compound	symmetry	theory	thermal pressure coefficient αK_T at 300 K calculated with r²SCAN [MPa/K]	mode-averaged Gruneisen parameter ⟨γ⟩ at T = 300 K (vdW-corrected r2SCAN)	orientationally averaged coefficient of linear thermal expansion α at 300 K from r2SCAN with van der Waals interactions [×10⁻⁶ K⁻¹]
C15 Al2La	-	r²SCAN+rVV10, quasi-harmonic to first order	2.36	1.34	11.21
Bi3Ca4	#220	r²SCAN+rVV10, quasi-harmonic to first order	2.05	1.59	18